crystal & symmetry & case & experimental value & functional & remark & result \\
\hline
Cd2Sn3O8 & C2/m & - & - & MACE-MPA-0 (machine-learned potential) & without LO-TO splitting & maximum zone-center phonon frequency (no LO-TO splitting) 609 1/cm \\
trigonal GeSi5C6 & P3m1, No. 156 & lattice parameters set to SnSi5C6 values & - & GFN1-xTB (tight binding) & - & computed band gap 2.23 eV \\
monoclinic Ge8S2Se5Te & Pm, No. 6 & under uniaxial strain of +2% in the [100] direction & - & rev-vdW-DF2 & - & cell volume per atom 23.8 A^3/atom \\
orthorhombic ordered NbW0.5Mo1.5 & Cmm2, No. 35 & (001) plane strained biaxially by -3% & - & DFT-PBE & - & lattice parameter a 3.109 angstrom; unit-cell parameter b 4.409 angstrom; lattice constant c 14.01 angstrom; calculated density 11.37 g cm⁻³; average nearest-neighbor distance 2.698 angstrom; shortest W–X distance (X in the first shell) 2.698 angstrom \\
trigonal vanadium tin sulfide (VSnS4) & P3m1, No. 156 & (0001) plane strained biaxially by -2.25% & - & PET-OMat-S+D3(BJ) (machine-learned potential) & - & cell volume per atom 19.3 A^3/atom \\
tetragonal ordered Si0.5Ge0.5 & I-4m2, No. 119 & - & - & DFT (LDA) & - & cell volume per atom 16.3 A^3/atom \\
rhombohedral CoO (cobalt(II) oxide) & R3m, No. 160 & (0001) plane strained biaxially by -3% & - & DFT-PBEsol & - & direction-averaged in-plane stress σ_ip (positive for tension) -5.932 GPa \\
cubic MnTe (manganese telluride) & Fm-3m, No. 225 & spins antiparallel between neighbouring (111) planes & MnTe (hexagonal, P63/mmc): density 6 g/cm³ (298 K) & DFT-PBEsol & - & lattice parameter a 5.659 angstrom; calculated density 6.691 g cm⁻³; average nearest-neighbor distance 2.829 angstrom \\